Simulation summary

According to ωB97M-V/C-PCM//B3LYP-D4, F⁻ attack on Si(SiH3)(OH)2–H (molecular model of silicon) in water with rupture of the Si–H bond (extra explicit waters: 3, etchant: 1 M, mechanism: associative) (remark: this method missed its lab check) has a Gibbs energy of the reactant complex relative to the separated reactants (25 °C) of 9.8 kJ/mol, a Gibbs energy of the first transition state relative to the separated reactants (Si-F forms, 25 °C) of 32.0 kJ/mol, a Gibbs energy of the first intermediate relative to the separated reactants (adduct, 25 °C) of 20.3 kJ/mol, a Gibbs energy of the second transition state relative to the separated reactants (Si-H breaks, 25 °C) of 54.5 kJ/mol, a Gibbs energy of the second intermediate relative to the separated reactants (with the bond broken and a new group on the center, 25 °C) of 47.3 kJ/mol and a Gibbs energy of the third transition state relative to the separated reactants (H transfer, 25 °C) of 57.5 kJ/mol.
According to RPBE//rev-vdW-DF2, the reaction CH3Br* → CH3* + Br* on Si-terminated TaSi2(10-12) (remark: the reactant is unbound in this method, so this means little) has an activation barrier from the adsorbed reactant of 1.09 eV.
At the PBEsol at r2SCAN's lattice level, the Ca–H complex (Ca_Al–H_i) in α-alumina (space group R-3c) (charge 0, C1 symmetry, local vibrational mode: the highest of 2, mainly a stretch of O-H) shows a harmonic wavenumber of 3131 cm-1.
At the r2SCAN meta-GGA level, an O atom (bonded to 1 In and 3 Zn; 3.39 Å from the defect) at an O vacancy (charge 0; the missing O was bonded to 3 In; nearest metals In at 1.8 Å, In at 1.9 Å, In at 2.7 Å, Zn at 3.0 Å and Zn at 3.3 Å) in amorphous In-Zn oxide (In:Zn = 1:1) (remark: such values missed their lab check; a learned potential made the glass) shows a quadrupole coupling C_Q of ¹⁷O of -2.14 MHz and a field-gradient asymmetry η of 0.71.
According to r2SCAN + T-matrix and Boltzmann transport, Au on the Zn site (Au_Zn) in indium gallium zinc oxide (space group R3m) (modeled as ordered, 1 x 10^20 defects per cm^3 of charge +1, ignoring phonon scattering by free carriers, mean over all directions) (remark: this method missed its lab check on dopants that give free carriers; the defect's scattering is probably a little low; the real, disordered material conducts heat much less well; probably a little high, from the phonon mesh) has a reduction of the lattice thermal conductivity at 300 K of 30 % and an added thermal resistivity at 300 K of 17 m K/kW.
At the PBEsol ΔSCF on r2SCAN+rVV10 geometries level, a C atom (in C4H10Ga; bonded to 3 H and C; C-C 1.52 Å) of reacted GaEt3 (split into C4H10Ga (on W) and C2H5 (on W)) on bare W(110) (coverage 0.88 per nm²) (remark: not checked against measurements; other products may be lower) shows a core-level C 1s binding-energy shift (relative to C bonded to 3 H and C in gaseous GaEt3, after adding the adsorbate-free surface's work function) of -0.81 eV.
According to CCSD(T)//ωB97X-D3(BJ), the gas-phase ion-pair dissociation e⁻ + FeI2 → FeI⁺ + I⁻ + e⁻ (remark: not checked against measurements) has a thermochemical threshold energy at 0 K of 8.09 eV.
According to r2SCAN+rVV10, a rutile TiO2/SnO2 (100) superlattice (P2 structure, 1/3 cation layers per period, no external stress, axes as in undistorted rutile) (remark: not checked against measurements; undoped rutile TiO2 comes out much too soft) has a mean polar displacement of Ti along a of 0.000 Å, a mean polar displacement of Ti along b of 0.000 Å, a mean polar displacement of Ti along c of 0.178 Å and an ionic polarization from formal charges of 8.3 μC/cm².
At the r2SCAN meta-GGA level, a freestanding nanowire (growth direction [10-10], diameter 0.61 nm) of ruthenium (space group P6_3/mmc) (10 atoms per period) (remark: this method missed its lab check on elements' work functions; magnetic here, unlike the bulk, perhaps spuriously) shows a work function of 4.26 eV.
According to LAK on r2SCAN geometries, a Ga atom (bonded to 4 O; 2.88 Å from the defect) at an O vacancy holding one H (charge +1; as H on metal; the missing O was bonded to 1 Ga and 3 Zn; nearest metals Zn at 1.7 Å, Zn at 1.9 Å, Zn at 2.2 Å, Ga at 2.9 Å and Zn at 2.9 Å) in amorphous 1:3:6 indium-gallium-zinc oxide (remark: such values missed their lab check; a learned potential made the glass) has a quadrupole coupling C_Q of ⁷¹Ga of 38.1 MHz.
At the ωB97M(2)//PBE0-D3(BJ) level, the gas-phase reaction TiCl4(thf) → TiCl4 + THF (thf: tetrahydrofuran) (remark: not checked against measurements) shows a bond dissociation enthalpy at 298 K of 58.9 kJ/mol.
At the ωB97X-D3(BJ) level, the ScCl3···(CH3)3CNH2 reactant complex on the gas-phase protonolysis pathway to Sc((CH3)3CNH)Cl2 + HCl (singlet spin state) shows an entropy at 298 K and 1 bar relative to the separated reactants of -162.1 J/(mol K) and a total Hirshfeld charge on the first reactant's atoms of -0.35 e.
At the RPBE on r2SCAN+rVV10 geometries level, lone Ru adatom on a suspended h-BN sheet, one layer thick, with a tetravacancy of one N and its three neighbours, its 6 edge atoms each saturated with one H (remark: the same calculation in r2SCAN+rVV10 missed its lab check) shows an energy relative to the free atom (at the transition state for passing through) of 0.35 eV and an energy relative to an adatom on the pristine sheet (at the transition state for passing through) of 0.69 eV.
At the r2SCAN meta-GGA level, H at an interstitial site in amorphous In-Ga-Zn oxide (In:Ga:Zn = 2:2:1 at. ratio) (charge: +1, geometry: hydroxyl, O–Ga: 1.89 Å, O–In: 2.17 Å, H to next O: 1.72 Å) (remark: a learned potential made the glass; this method's wavenumbers just missed their lab check) shows a harmonic O-H stretch wavenumber of 3140 cm-1, a O-H bond length of 0.994 Å and a Bader charge of H of 0.62 e.
According to rev-vdW-DF2//r2SCAN+rVV10, SiH4 adsorbed on chlorinated monoclinic HfO2(-111), with 2.3 terminal Cl and 6.9 bridging Cl per nm² (coverage 0.76 per nm², intact) (remark: not checked against measurements) has an adsorption energy (negative if bound) of -0.18 eV.
According to transition-state theory on optB88-vdW//r2SCAN+rVV10, the reaction [C5H7O2]* + Hf(NMe2)4 → NMe2* + [C5H7O2]Hf(NMe2)3* (Hf(NMe2)4 = tetrakis(dimethylamido)hafnium) at a full inhibitor layer of acetylacetone (enol) (bound by Hacac → C5H7O2* + ½ H2; 2.7 per nm²), less one molecule per cell, on bare Cu(111) (1.48 nm² cell, gas at 10 Pa) (remark: not checked against measurements; a product has no bond to the surface, and might desorb; from a constrained structure, not a true saddle; with estimated vibrations) has a log10 of the reverse rate constant in s⁻¹ (250 °C) of 7.0.
According to r2SCAN+rVV10, TiCl4 adsorbed on a full inhibitor layer of aniline (bound by aniline → C6H6N* + ½ H2; 4.5 per nm²) on bare TiN(100) (1.78 nm² cell) (remark: not checked against measurements; its electronic state is in doubt; the adsorbed precursor has a lower state, perhaps behind a barrier) has a molecular adsorption energy (negative if bound) of -0.43 eV.
At the HSE06 on r2SCAN geometries level, an O atom (bonded to 2 Ga and 1 Zn; 2.72 Å from the defect) at an O vacancy holding two H (charge +2; as one H on metal and a hydroxyl; the missing O was bonded to 2 Ga and 1 Zn; nearest metals Ga at 1.7 Å, Zn at 1.9 Å, Ga at 2.5 Å, Ga at 3.1 Å and In at 3.5 Å) in amorphous In-Ga-Zn oxide (In:Ga:Zn = 1:3:2) (remark: such values missed their lab check; a learned potential made the glass) shows a quadrupole coupling C_Q of ¹⁷O of 5.91 MHz.
At the scalar-relativistic r2SCAN level, the S–Bi pair (neutral atoms, isolated) (collision treated classically, repulsive wall only, lowest state found, as a function of relative translational energy) (remark: not checked against measurements) shows a momentum-transfer cross section (at 100 eV) of 4.67 Å², a momentum-transfer cross section (at 300 eV) of 2.83 Å², a momentum-transfer cross section (at 1000 eV) of 1.51 Å² and a momentum-transfer cross section (at 3000 eV) of 0.762 Å².
At the ωB97M-V//PBE0-D3(BJ) level, the gas-phase reaction CH3C(CH2)NC(CH3)NCCH2 → CH3C(NH)NCCH2 + CH2CCH2 (remark: not checked against measurements) shows a reaction enthalpy at 298 K of 134.2 kJ/mol.
At the ωB97X-D3(BJ) level, gaseous W(CO)5(N2)⁺ (doublet, cation of: pentacarbonyl(dinitrogen)tungsten) shows a zero-point energy of 1.321 eV.
At the RPBE level, Be at a substitutional site (Be_Ni) in nickel (remark: this method missed its lab check) shows an isotropic principal value of the elastic dipole (positive if it expands the crystal) of -3.7 eV.
According to transition-state theory on HSE06-D3(BJ)//r2SCAN+rVV10, the reaction N-H* + SiMe2(nBu)(NMe2) → N-SiMe2(nBu)* + HNMe2 (SiMe2(nBu)(NMe2) = butyl(dimethylamino)dimethylsilane) on amorphous Si3N4 surface with 4.3 NH2 nm⁻² and 4.3 NH nm⁻² (10 Pa gas pressure, 2.33 nm² cell) (remark: r2SCAN+rVV10 missed its lab check on sticking probabilities; its edge-sharing tetrahedra may be unusually reactive; one patch of a glass that a learned potential made; the slab has a lower form) has a Arrhenius activation energy of the reaction from the adsorbed state (250 °C) of 1.35 eV, a log10 of the rate constant of the reaction from the adsorbed state in s⁻¹ (250 °C) of -1.7, a log10 of the reverse rate constant in s⁻¹ (250 °C) of -4.5 and a log10 of the reaction probability per collision (250 °C) of -13.1.
According to r2SCAN meta-GGA, Fe on the Si site (Fe_Si) in β-silicon carbide (+1 charge state with 1 unpaired e⁻) has an on-site force constant of Fe (softest direction) of 19.4 eV/Å², an on-site force constant of Fe (intermediate direction) of 19.4 eV/Å² and an on-site force constant of Fe (stiffest direction) of 24.4 eV/Å².